Formula & Space group & Functional & Result \\
\hline
Sr2V2OF10 & Cmce & r2SCAN+U & V 3d orbital occupancy per atom 2.8; occupied V 3d band centre relative to EF -4.20 eV; O 2p orbital occupancy per atom 4.4; occupied O 2p band centre relative to EF -3.70 eV; F 2p orbital occupancy per atom 5.6; occupied F 2p band centre relative to EF -4.94 eV \\
Zn₅Co₆Zr & Cmmm & DFT-r2SCAN & Zr 4d projected DOS at the Fermi level (states/eV per Zr atom) 0.25; Co 3d projected DOS at the Fermi level (states/eV per Co atom) 0.80; Zn 3d projected DOS at the Fermi level (states/eV per Zn atom) 0.024 \\
GaBr3 & P21/c & r2SCAN+rVV10 & avg. Bader charge (Ga) 1.39 e; avg. Bader charge (Br) -0.46 e \\
SrPtRuO6 & P312 & DFT-r2SCAN & unscreened Drude ħω_p 1.25 eV; unscreened plasma energy (minimum over polarisation directions) 0.66 eV; first (lowest) plasmon energy 0.63 eV; optical transparency window width ΔE above the plasmon 0.00 eV; solar absorptance of an opaque sample 76 %; luminous transmittance of a 10 nm thick film 81 % \\
ReRb₂Br₄F₂ & C2/m & r2SCAN+rVV10 & absolute local spin moment on Re including SOC 1.34 μB \\
Y₂Zr₂O₇ (yttrium zirconate) & P2₁ & DFT-r2SCAN & energy above the hull (EAH) 71 meV per atom; cohesive energy (E_coh) 7.35 eV atom⁻¹; D_calc 5.41 g/cm^3 \\
Ni₃Se₄O₁₀Cl₂ & C2/m & r2SCAN+U & shear modulus G 29.0 GPa; Young's modulus (Y) 72.8 GPa; Poisson's ratio ν 0.25; D_calc 4.32 g/cm^3; bulk modulus (K) 46.1 GPa; universal anisotropy 0.66 \\
C₁₀H₆Cl₆N₂Zn & P4̄b2 & DFT-HSE06 & calculated Eg (direct) 4.53 eV; calculated band gap with SOC 4.33 eV \\
RhNbTaTi & F4̄3m & DFT-r2SCAN & calculated band gap with SOC 0.00 eV \\
PuThRb₂Te₄ & P2/m & DFT-HSE06 & calculated VBM–CBM gap 0.00 eV \\
Pt₆TiSb & P4/mmm & DFT-r2SCAN & L* 81; CIELAB red-green coordinate a* 0.00; CIELAB b* -2; CIELAB chroma C* 2 \\
Ta₂Mn₃Se₈ & Pbam & DFT-r2SCAN & Ta local moment -0.31 μB \\
CrAsSe & Pca2₁ & DFT-r2SCAN & energy above the hull (EAH) 31 meV per atom; cohesive energy (E_coh) 3.49 eV atom⁻¹; D_calc 5.96 g/cm^3 \\
Pa₃Na₄O₁₀ & I4/mmm & DFT-r2SCAN & density of states at the Fermi energy including spin-orbit interaction 0.28 per eV per atom \\
SnGaBaH & P3m1 & DFT-r2SCAN & Vzz(Ba) 4.74 ×10²¹ V/m²; η of the EFG at Ba 0.00; size of the Ba NMR quadrupolar coupling CQ 27.1 MHz; highest pure quadrupole resonance frequency of barium 13.5 MHz; Vzz(Ga) 2.51 ×10²¹ V/m²; η of the EFG at Ga 0.00 \\
NiYSi₂ & Cmcm & DFT-r2SCAN & compression modulus 131 GPa \\